| Formula | Case | Theory | Remark | Result |
|---|---|---|---|---|
| amorphous multicomponent oxide with In, Ga and Zn cations in a mole ratio of 2:1:1 | O atom (bonded to 1 In, 1 Ga and 2 Zn; 3.88 Å from the defect) at an O vacancy holding one H (charge +1; as H on metal; the missing O was bonded to 2 Ga and 1 Zn; nearest metals Ga at 1.9 Å, Zn at 1.9 Å, Ga at 2.4 Å, Ga at 2.4 Å and Ga at 3.4 Å) | HSE06 on r²SCAN geometries | such values missed their lab check; a learned potential made the glass | C_Q (e²qQ/h) of ¹⁷O 2.39 MHz |
| amorphous InGaZnO4 of low density (5.24 g/cm³) | O atom (bonded to 2 In, 1 Ga and 1 Zn; to 2 In and 1 Zn without the defect; 3.40 Å from the defect) at an O vacancy (charge +2; the missing O was bonded to 1 In, 1 Ga and 1 Zn; nearest metals Zn at 2.2 Å, Ga at 3.0 Å, Zn at 3.4 Å, In at 3.4 Å and Zn at 3.4 Å) | HSE06 on r²SCAN geometries | such values missed their lab check; a learned potential made the glass; the structure isn't a minimum in HSE06; includes a lasting rearrangement of the glass | C_Q (e²qQ/h) of ¹⁷O 5.92 MHz |
| amorphous In-Ga-Zn oxide (In:Ga:Zn = 5:1:3) | O atom (bonded to 1 In, 1 Ga and 1 Zn; to 2 In, 1 Ga and 1 Zn without the defect; 3.39 Å from the defect) at an O vacancy (charge +2; the missing O was bonded to 1 Ga and 2 Zn; nearest metals Zn at 2.4 Å, Ga at 2.5 Å, Zn at 2.7 Å, Zn at 3.0 Å and Zn at 3.4 Å) | LAK on r²SCAN geometries | such values missed their lab check; a learned potential made the glass; includes a lasting rearrangement of the glass | C_Q (e²qQ/h) of ¹⁷O 4.24 MHz |
| amorphous In-Ga mixed oxide with a molar In-to-Ga ratio of 2:1 | O atom (bonded to 2 In and 1 Ga; 2.57 Å from the defect) at an O vacancy holding two H (charge 0; as two H on metals; the missing O was bonded to 3 In and 1 Ga; nearest metals Ga at 1.9 Å, In at 2.2 Å, In at 2.3 Å, In at 2.5 Å and In at 3.4 Å) | LAK on r²SCAN geometries | such values missed their lab check; a learned potential made the glass | C_Q (e²qQ/h) of ¹⁷O 5.15 MHz |
| amorphous In-Ga mixed oxide with a molar In-to-Ga ratio of 3:1 | O atom (bonded to 3 In and 1 Ga; 3.25 Å from the defect) at an O vacancy holding one H (charge +1; as H on metal; the missing O was bonded to 4 In; nearest metals In at 2.1 Å, In at 2.2 Å, In at 2.3 Å, In at 3.0 Å and Ga at 3.3 Å) | HSE06 on r²SCAN geometries | such values missed their lab check; a learned potential made the glass | C_Q (e²qQ/h) of ¹⁷O 2.13 MHz |
| amorphous In-Ga oxide (In:Ga = 1:2) | O atom (bonded to 2 In and 1 Ga at 1.82 to 2.15 Å) (the higher in coupling of 2 such), defect-free, quenched sample 2 | LAK on r²SCAN geometries | such values missed their lab check; a learned potential made the glass | C_Q (e²qQ/h) of ¹⁷O 4.60 MHz |
| amorphous multicomponent oxide with In, Ga and Zn cations in a mole ratio of 2:1:3 | O atom (neighbours Ga at 1.84 Å (which has 4 O), Zn at 1.95 Å (4 O), In at 2.19 Å (6 O); 3.5 Å from the defect) at an O vacancy holding one H (charge -1; as H on metal; the missing O was bonded to 1 In, 1 Ga and 2 Zn; nearest metals In at 1.9 Å, Ga at 1.9 Å, Zn at 2.4 Å, Zn at 2.4 Å and Zn at 3.4 Å) | LAK on r²SCAN geometries | such values missed their lab check; a learned potential made the glass; it may ionize in a larger cell; metals trap two of the electrons, and in HSE06 such forms are almost never as stable as charge +1 | C_Q (e²qQ/h) of ¹⁷O 3.80 MHz; electric field gradient asymmetry parameter 0.64 |
| amorphous multicomponent oxide with In, Ga and Zn cations in a mole ratio of 5:1:6 | O atom (bonded to 1 Ga and 2 Zn at 1.81 to 1.93 Å), defect-free, quenched sample 1 | HSE06 on r²SCAN geometries | such values missed their lab check; a learned potential made the glass; the sign means little, as η is near 1 | C_Q (e²qQ/h) of ¹⁷O -5.03 MHz |
| amorphous In-Ga mixed oxide with a molar In-to-Ga ratio of 1:5 | O atom (bonded to 1 In and 2 Ga; 2.87 Å from the defect) at an O vacancy (charge +2; the missing O was bonded to 3 Ga; nearest metals Ga at 1.7 Å, Ga at 2.1 Å, Ga at 2.2 Å, Ga at 2.4 Å and Ga at 3.2 Å) | HSE06 on r²SCAN geometries | such values missed their lab check; a learned potential made the glass | C_Q (e²qQ/h) of ¹⁷O 5.97 MHz |
| amorphous multicomponent oxide with In, Ga and Zn cations in a mole ratio of 1:3:2 | O atom (bonded to 1 In, 1 Ga and 2 Zn at 1.98 to 2.07 Å), defect-free, quenched sample 7 | r2SCAN meta-GGA | such values missed their lab check; a learned potential made the glass; the sign means little, as η is near 1 | C_Q (e²qQ/h) of ¹⁷O -1.83 MHz; electric field gradient asymmetry parameter 1 |
| amorphous Ga-Zn mixed oxide with a molar Ga-to-Zn ratio of 5:1 | O atom (bonded to 3 Ga and 1 Zn; 2.75 Å from the defect) at an O vacancy (charge 0; the missing O was bonded to 2 Ga and 2 Zn; nearest metals Ga at 1.5 Å, Ga at 1.7 Å, Zn at 2.5 Å, Zn at 2.6 Å and Ga at 3.3 Å) | r2SCAN meta-GGA | such values missed their lab check; a learned potential made the glass; the sign means little, as η is near 1 | C_Q (e²qQ/h) of ¹⁷O -2.42 MHz; electric field gradient asymmetry parameter 0.99 |
| amorphous multicomponent oxide with In, Ga and Zn cations in a mole ratio of 10:1:1 | O atom (bonded to 1 In and 2 Ga at 1.90 to 2.08 Å), defect-free, quenched sample 3 | r²SCAN with semicore states | such values missed their lab check; a learned potential made the glass | C_Q (e²qQ/h) of ¹⁷O 4.02 MHz |
| amorphous In-Zn mixed oxide with a molar In-to-Zn ratio of 1:3 | O atom (bonded to 1 In and 3 Zn; 2.73 Å from the defect) at interstitial H (charge -1; as H on metal; nearest metals Zn at 1.7 Å, Zn at 1.7 Å, Zn at 2.9 Å, In at 2.9 Å and Zn at 3.1 Å) | LAK on r²SCAN geometries | such values missed their lab check; a learned potential made the glass; usually not the lowest form at this charge; the sign means little, as η is near 1 | C_Q (e²qQ/h) of ¹⁷O -2.34 MHz |
| amorphous multicomponent oxide with In, Ga and Zn cations in a mole ratio of 4:2:3 | O atom (bonded to 2 Ga and 2 Zn; 2.70 Å from the defect) at an O vacancy (charge +2; the missing O was bonded to 1 In, 1 Ga and 2 Zn; nearest metals Zn at 2.3 Å, Zn at 2.3 Å, Ga at 2.9 Å, Ga at 3.2 Å and In at 3.7 Å) | HSE06 on r²SCAN geometries | such values missed their lab check; a learned potential made the glass; includes a lasting rearrangement of the glass | C_Q (e²qQ/h) of ¹⁷O 4.10 MHz |
| amorphous multicomponent oxide with In, Ga and Zn cations in a mole ratio of 3:1:2 | O atom (bonded to 2 In and 1 Zn at 1.97 to 2.11 Å), defect-free, quenched sample 7 | LAK on r²SCAN geometries | such values missed their lab check; a learned potential made the glass | C_Q (e²qQ/h) of ¹⁷O 4.08 MHz |
| amorphous multicomponent oxide with In, Ga and Zn cations in a mole ratio of 1:1:4 | O atom (bonded to 1 In and 3 Zn; 3.95 Å from the defect) at interstitial H (charge -1; as a hydroxyl; nearest metals Zn at 2.4 Å, Zn at 2.5 Å, Ga at 2.5 Å, Ga at 2.8 Å and In at 3.2 Å) | LAK on r²SCAN geometries | such values missed their lab check; a learned potential made the glass; it may ionize in a larger cell; metals trap two of the electrons, and in HSE06 such forms are almost never as stable as charge +1; includes a lasting rearrangement of the glass | C_Q (e²qQ/h) of ¹⁷O -1.60 MHz |